HISS predicts that Sr$_{2}$CaSbBr$_{2}$Cl (P4/mmm, tetragonal) (remark: doubtful: it includes the strain energy of another functional's geometry) has a mixing energy relative to Sr$_{2}$CaSbBr$_{3}$ and Sr$_{2}$CaSbCl$_{3}$ in the P4/mmm structure of 2.342 meV/atom.